First-principles data

r2SCAN on r2SCAN+rVV10 geometries run on bare Pt(111) slab, N atom (in H3NSi3; bonded to 3 Si, and to Pt of the surface) of reacted trisilylamine (split into H3NSi3 (on Pt) and 6 × H (on Pt)), coverage 0.94 per nm² (remark: other products may be lower) finished: ground-state Bader charge of N = -2.13 e, Bader charge of N with the core hole (hole charge included) = -1.73 e, screening electrons gained by the adsorbate with the core hole (Bader count, which overstates charge transfer) = 0.92
r²SCAN run on wurtzite gallium(III) nitride (P63mc), substitutional Sc impurity at the Ga site complexed with a substitutional F impurity at the N site, charge +2, atom: N with 3 Ga at 1.94 to 1.96 Å and 1 Sc at 2.05 Å, 2.0 Å from the defect finished: ground-state Bader charge of N = -1.65 e, defect-induced change in the Bader charge on nitrogen = -0.04 e
r2SCAN on r2SCAN+rVV10 geometries run on (111) surface of TiN with a full NH overlayer where the next nitrogen layer would lie, surface N atom (bonded to H and 3 Ti, and to Ga of the adsorbate; 0.2 Å above the adsorbate-free surface's top heavy atom) beside the adsorbed product of the step N-H* + GaMe3 → N-GaMe2* + CH4, coverage 1.08 per nm² (remark: an idealized termination; the product may have lower forms) finished: ground-state Bader charge of N = -1.54 e, Bader charge of N with the core hole (hole charge included) = -1.38 e
r2SCAN on r2SCAN+rVV10 geometries run on surface-hydroxylated m-ZrO2(001) (7.5 OH_br/nm²), N atom (in C8H24N4Ta; bonded to 2 C and Ta; one of 2 alike) of the adsorbed product of the step O-H* + Ta(NMe2)5 → O-Ta(NMe2)4* + HNMe2, coverage 0.93 per nm² (remark: the product may have lower forms) finished: ground-state Bader charge of N = -1.24 e, Bader charge of N with the core hole (hole charge included) = -1.18 e, screening electrons gained by the adsorbate with the core hole (Bader count, which overstates charge transfer) = 0.23, range of initial-state N 1s core-level shifts among like atoms (max − min) = 0.09 eV
r²SCAN run on an extra N atom in amorphous Ir45Ta55, in one cell, at the most stable site, with nearby atoms Ta 2.07, Ta 2.08, Ta 2.16, Ta 2.21, Ta 2.29, Ta 2.42 Å away (remark: a learned potential made the glass) finished: q_Bader(N) = -1.76 e, est. partial vol. of N = 5.2 Å^3, maximum host-atom displacement (Ir atom) = 0.48 angstrom
r2SCAN on r2SCAN+rVV10 geometries run on bare Co(0001) slab, N atom (bonded to 3 C, and to Co of the surface) of intact adsorbed NEt3, coverage 1.19 per nm² (remark: the hole is probably overscreened in this small cell) finished: Bader charge of N with the core hole (hole charge included) = -1.11 e, screening electrons gained by the adsorbate with the core hole (Bader count, which overstates charge transfer) = 0.38
r²SCAN run on wurtzite aluminum nitride, substitutional Zr impurity at the Al site complexed with a substitutional B impurity at the Al site, charge +1 finished: N Bader charge (one atom, 1.1 Å from the defect center) = -2.12 e, N Bader charge (one atom, 2.2 Å from the defect center) = -2.31 e, N Bader charge (one atom, 2.3 Å from the defect center) = -2.32 e, mean Bader charge on 2 N atoms at 2.6 Å from the defect centre = -2.19 e, Al Bader charge (one atom, 2.6 Å from the defect center) = 2.39 e, N Bader charge (one atom, 3.0 Å from the defect center) = -2.33 e
r²SCAN run on beta-silicon nitride (P63/m), Si-on-N antisite complexed with a substitutional Hf impurity at the Si site, charge +3, on the N site with 3 Si at 1.73 to 1.74 Å, atom: N with 4 Si at 1.85 to 1.87 Å, 4.5 Å from the defect (remark: the vacancy's electrons may be shared out unevenly) finished: ground-state Bader charge of N = -2.34 e, defect-induced change in the Bader charge on nitrogen = -0.03 e